DFT results

* Sr2Pd4Ge3Bi in P-4m2: DFT (r2SCAN) DOS at E_F with SOC 0.45 per eV per atom
* ordered Hf0.5Zr0.25Ti0.25N in P2/m: DFT (r2SCAN) DOS at E_F with SOC 0.35 per eV per atom, binding energy per atom relative to free atoms (SOC included) 7.06 eV per atom